Calculations on a sheet of AsP<sub>3</sub> (Cm, no. 8) (2L) with r2SCAN+D3(BJ) (remark: doubtful) yield an E<sub>vac</sub> − E<sub>CBM</sub> of 4.64 eV.

Calculations on a sheet of Ti<sub>2</sub>ZrHfS<sub>8</sub> with HSE06 hybrid DFT yield an E<sub>vac</sub> − E<sub>CBM</sub> of 5.42 eV.

Calculations on a (010) film of HgMgS<sub>2</sub> (thickness t ≈ 9 Å (ordered-cell indices), Cd substitution at the outermost Hg sites) with HSE06 hybrid DFT yield an E<sub>vac</sub> − E<sub>CBM</sub> of 4.18 eV.

Calculations on a (111) film of CeO2 (about 9 Å thick, with Se for the outermost O) with r2SCAN meta-GGA yield an E<sub>vac</sub> − E<sub>CBM</sub> of 6.50 eV.